Calculated properties

3R-CuScO2, at 5 GPa by DFT-PBEsol -> minimum optical phonon frequency ω_min at the Γ point (imaginary modes negative) 128.9 cm⁻¹
half-Heusler PtScSb (F-43m) by DFT-PBEsol -> minimum optical phonon frequency ω_min at the Γ point (imaginary modes negative) 157.9 cm⁻¹, directionally averaged lattice thermal conductivity κL at room temperature 13.29 W m⁻¹ K⁻¹, lattice thermal conductivity (κxx + κyy + κzz)/3 at room temperature with one isotope per element 13.38 W m⁻¹ K⁻¹